Bi2Te3O9 (space group No. 14) was studied in HSE06, where its volume equals 18.2 Å³ per atom. BiRbTe2 (space group No. 166) was studied in r2SCAN+rVV10, where its bulk modulus equals 30 GPa. The dilute limit of Os doping in bcc molybdenum was studied in r2SCAN, where its heat of solution of Os on Mo's site equals 0.55 eV, its heat of solution of Os on Mo's site at saturation equals 0.61 eV and its change of volume by one atom of Os on Mo's site equals -1.5 Å³. Pt4SrAs6 (space group No. 15) was studied in r2SCAN+rVV10, where its formation energy equals -0.76 eV per atom. MgKSbTe3 (space group No. 11) was studied in DD-r2SCANH with spin-orbit coupling, where its excess of the least direct gap over the band gap by DD-r2SCANH equals 0.20 eV. A (100)-oriented surface of AlNaCs2P2 (space group No. 72) was studied in HSE06, as a correction to r2SCAN+rVV10 (remark: a learned potential puts a cut that couldn't be used 0.11 J/m² lower), where its ionisation energy by HSE06 equals 2.48 eV and its electron affinity by HSE06 equals 0.22 eV. Within r2SCAN+rVV10, a (010)-oriented surface of SnAuAg6 (space group No. 25) is found to have a surface energy of 1.13 J/m². Ag2BeSnS4 (space group I-42m) was studied in derived from a search for surface states (r2SCAN) (remark: may differ on a face or cut of like energy), where its share of the crystal's semilocal gap that the face keeps equals 100 %. Within r2SCAN+rVV10, In2TeS4 (space group No. 87) is found to have a volume of 25.6 Å³ per atom. cesium tetraperoxotantalate (Cs3Ta(O2)4) (space group No. 121) was studied in r2SCAN+rVV10, where its formation energy equals -1.63 eV per atom. Bi4Nd5Te (space group No. 87) was studied in r2SCAN+rVV10, where its formation energy equals -1.33 eV per atom. Within r2SCAN+rVV10, CuLi2Sb (space group No. 216) is found to have a shear modulus of 41 GPa and a Young's modulus of 100 GPa.